At the r²SCAN level, Y₃Au₃Sb₄ in I4̄3d (remark: signs depend on the cell's orientation) shows a piezoelectric strain coefficient d14 of -21.7 pC/N.

According to r²SCAN, GaPO₂S₂ in C2 (remark: signs depend on the cell's orientation) has a piezoelectric strain coefficient d14 of -2.6 pC/N, a piezoelectric strain coefficient d16 of -4.9 pC/N, a piezoelectric strain coefficient d21 of 3.7 pC/N, a piezoelectric strain coefficient d22 of -1.4 pC/N, a piezoelectric strain coefficient d23 of -4.4 pC/N and a piezoelectric strain coefficient d25 of -11.1 pC/N.

At the r2SCAN+rVV10 and r2SCAN level, Sr2P7I in P213 (remark: signs depend on the cell's orientation) shows a piezoelectric strain coefficient d14 of 11.9 pC/N.

According to r²SCAN, CaLaGa₃OS₆ in P2₁ (remark: signs depend on the cell's orientation) has a piezoelectric strain coefficient d34 of -1.5 pC/N and a piezoelectric strain coefficient d36 of 4.4 pC/N.

At the r2SCAN+U and HSE06 level, FeTiTaO6 in P42nm (remark: signs depend on the cell's orientation) shows a piezoelectric strain coefficient d15 of 3.8 pC/N, a piezoelectric strain coefficient d31 of 0.8 pC/N and a piezoelectric strain coefficient d33 of -0.4 pC/N.

At the r²SCAN level, Cu2MgSiSe3S in Cm (remark: signs depend on the cell's orientation) shows a piezoelectric strain coefficient d31 of -3.1 pC/N, a piezoelectric strain coefficient d32 of 2.3 pC/N, a piezoelectric strain coefficient d33 of 1.7 pC/N and a piezoelectric strain coefficient d35 of 0.6 pC/N.

At the r²SCAN level, NaGe₃P₃ in Pmc2₁ (remark: signs depend on the cell's orientation) shows a piezoelectric strain coefficient d15 of -4.0 pC/N, a piezoelectric strain coefficient d24 of -9.5 pC/N, a piezoelectric strain coefficient d31 of -2.3 pC/N, a piezoelectric strain coefficient d32 of -6.1 pC/N and a piezoelectric strain coefficient d33 of 9.7 pC/N.

According to r2SCAN+rVV10 and r2SCAN, MgGa₂Te₂Se₂ in P1 (remark: signs depend on the cell's orientation) has a piezoelectric strain coefficient d11 of 1.6 pC/N, a piezoelectric strain coefficient d12 of -1.1 pC/N, a piezoelectric strain coefficient d13 of 0.0 pC/N, a piezoelectric strain coefficient d14 of -3.0 pC/N, a piezoelectric strain coefficient d15 of 0.3 pC/N and a piezoelectric strain coefficient d16 of 0.7 pC/N.

At the r²SCAN level, half-Heusler ScNiSb in F4̄3m (remark: signs depend on the cell's orientation) shows a piezoelectric strain coefficient d14 of 0.5 pC/N.

At the r2SCAN+U and HSE06 level, SrLaMnSbO6 in Pc (remark: signs depend on the cell's orientation) shows a piezoelectric strain coefficient d31 of 0.9 pC/N, a piezoelectric strain coefficient d32 of -1.1 pC/N, a piezoelectric strain coefficient d33 of -0.4 pC/N and a piezoelectric strain coefficient d35 of -0.9 pC/N.

According to r²SCAN, ordered ZnTe₀.₂Se₀.₈ in I4̄m2 (remark: signs depend on the cell's orientation) has a piezoelectric strain coefficient d15 of 0.7 pC/N and a piezoelectric strain coefficient d31 of 0.5 pC/N.

According to r2SCAN+rVV10 and HSE06, MFM-300(V(III)) (C₁₆H₈O₁₀V₂) (remark: signs depend on the cell's orientation) has a piezoelectric strain coefficient d14 of -1.8 pC/N.